First-principles data

We ran r²SCAN+rVV10 on rescaled r²SCAN geometries on C trapped at a vacancy of Si in NbSi2 [P6222] (C next to 3 Si) (remark: not checked against measurements) and found that its binding energy of interstitial C to the vacancy (positive if they attract, without zero-point energy) is 1.87 eV and its binding energy of interstitial C to the vacancy (positive if they attract, with zero-point energy from r2SCAN) is 1.86 eV.